Calculated properties

1. BaCaZr2O6 (P4/mmm): GGA-PBE (remark: doubtful) hole mass (harmonic mean over directions) 1.255 m_e